Calculated properties

Within PET-MAD-S 1.6 (machine-learned potential), monoclinic Hg3STeSe (space group P21, #4) is found to have a volume per atom of 30 A^3/atom. Ni2CuAl (space group P4/mmm) was studied in SOGGA11 (remark: without LO-TO splitting), where its maximum zone-center phonon frequency (no LO-TO splitting) equals 287 cm^-1. monoclinic Zn2SnSe2S2 (space group C2, #5) was studied in LDA, where its volume per atom equals 23 A^3/atom. Within HSE06, orthorhombic SrZnInGe2 (space group Imm2, #44) is found to have an E_f of -0.3 eV atom⁻¹. Within GGA-PBEsol, orthorhombic Ag4Zn2InGa (space group Cmmm, #65) (uniaxial strain ∥ [001]: +1.5%) is found to have a N(E) within ~0.2 eV of EF of 0.274 states/eV per atom. cubic ScLiZnAl (space group F-43m, #216) was studied in HSE06, where its single-crystal elastic constant C44 equals 66.62 GPa, its νH equals 0.216, its longitudinal acoustic velocity (polycrystalline average) equals 6.092 km s⁻¹, its speed of sound (shear waves, polycrystal) equals 3.667 km s⁻¹ and its Debye temperature from elastic wave velocities equals 476.9 K. tetragonal Ir2Pt (space group I4/mmm, #139) was studied in GGA-PBEsol, where its N(E) within ~0.2 eV of EF equals 1.203 states/eV per atom, its average electron speed at the Fermi level equals 4.912 10⁵ m/s, its polarization-averaged intraband plasma energy equals 8.197 eV, its ħω_p,ab equals 8.457 eV, its c-axis unscreened plasma energy equals 7.651 eV and its bulk resistivity × MFP, directional mean equals 4.331 10⁻¹⁶ Ω m². In experiments on MgWO4 (P2/c), the formation enthalpy is -1516 kJ/mol (298 K). tetragonal MgWO4 (space group I41/a, #88) was studied in LDA, where its E_f equals -2.7 eV atom⁻¹.